Computed values

monazite-type O4SeSr by r²SCAN => total magnetic moment per atom 0.0 μB/atom